{"formula": "CuZn2GaS4", "sg": "I-42m, #121", "case": "+1% uniaxial strain along [001]", "xc": "PBE+D3(BJ)", "effective mass of electrons [m_0]": 0.16}
{"formula": "BaTiO3", "sg": "Amm2", "lab value": "BaTiO3 (P4mm): electron mass = 6.5 m_e", "xc": "DFT-PBEsol", "effective mass of electrons [m_0]": 0.70}
{"formula": "Sc2InAl2N5", "sg": "C2/m", "xc": "DFT-PBE", "effective mass of electrons [m_0]": 0.46}
{"formula": "K2AgBi", "sg": "Cmcm", "xc": "GLLB-SC", "effective mass of electrons [m_0]": 0.21}